DFT results

| compound | system | theory | remark | out-of-plane IR intensity per cell [km/mol] |
|---|---|---|---|---|
| α-cristobalite SiO2(101) surface with 4.9 single silanol groups per nm² | band of the rock of CH3 bonded to C (the lower in wavenumber of 2 such; one mode per cell) at the reacting site after the step O-H* + Hf(MeCp)2Me(OMe) → O-Hf(MeCp)Me(OMe)* + MeCpH, in-plane cell area of 1.6 nm² | rev-vdW-DF2 | not checked against measurements; the product may have lower forms | 0.2 |
| otherwise hydrogen-covered silicon (111) face | band of the umbrella of SiH3 bonded to Si (2 modes per cell) at the reacting site after the step Si2H6(g) → SiH3* + SiH3* (at two neighbouring top atoms (bare Si and bare Si)), in-plane cell area of 1.2 nm² | r²SCAN+rVV10 | not checked against measurements; the product may have lower forms | 180 |